brannerite-type MgV₂O₆ by r2SCAN meta-GGA -> bandgap pressure coefficient αP -66.5 meV/GPa
GaNbO₄ [I4̄] by r2SCAN+rVV10 -> bandgap pressure coefficient αP 84.9 meV/GPa, computed hydrostatic deformation potential of the gap (dE_g/dlnV) -0.42 eV, hydrostatic bulk modulus 4.9 GPa
Sc₂(SO₄)₃ [R3̄c] by r2SCAN meta-GGA -> bandgap pressure coefficient αP 39.1 meV/GPa, computed hydrostatic deformation potential of the gap (dE_g/dlnV) -1.58 eV, computed aV (lowest direct gap) -1.91 eV, hydrostatic bulk modulus 40.3 GPa
AgFeO4 [P-1] by r2SCAN+U -> bandgap pressure coefficient αP 4.9 meV/GPa, computed hydrostatic deformation potential of the gap (dE_g/dlnV) -0.34 eV, computed aV (lowest direct gap) 0.08 eV, slope of ln(magnetic moment) vs. ln(volume) 0.24, hydrostatic bulk modulus 69.1 GPa